Simulation summary

crystal & symmetry & case & functional & remark & result \\
\hline
PbGe2Br6 & - & neutral Pb-on-Ge antisite in a sheet, periodic cell with 27 atoms & LDA & - & conduction band minimum below the vacuum level 4.56 eV \\
MoO2Cl2 & - & substitutional H on the O site (site 2 of 2) in a sheet, 1 out of 8 & r2SCAN+rVV10 & doubtful: the result may have an error that comes from the set-up or the analysis & maximum site-projected spin moment 0.406 μ_B \\
orthorhombic ordered FeCoSi0.5Ge0.5 & Pmn21, no. 31 & - & r2SCAN & - & V/N 11.6 Å³/atom \\
TbCoO3 & Pnma & - & PBEsol & - & electronic density of states near the Fermi level (within about 0.4 eV) 1.360 states/eV per atom; electron spin polarization in an energy window around EF -71.46 %; maximum site-projected spin moment 5.962 μ_B \\
monoclinic Al3In4P3As4 & Cm, no. 8 & substitutional Ge on the Al site (site 2 of 3), 1 out of 9 & GAM & doubtful: it includes the strain energy of another functional's geometry & substitution energy E_sub 0.43 eV \\
trigonal InAu2La3Mg3 & P31m, no. 157 & substitutional Al on the Mg site, 1 out of 9 & HSE06 & - & electronic density of states near the Fermi level (within about 0.4 eV) 0.581 states/eV per atom \\
hexagonal In2NiIrMg4 & P-6m2, no. 187 & - & r2SCAN & - & electronic density of states near the Fermi level (within about 0.4 eV) 0.463 states/eV per atom \\
tetragonal AlZn4Au5 & P4/mmm, no. 123 & substitutional Ag on the Zn site (next to 1 Al, 8 Au and 5 Zn), 1 out of 16 & PET-OMat-S (machine-learned potential) & - & substitution energy E_sub 0.11 eV \\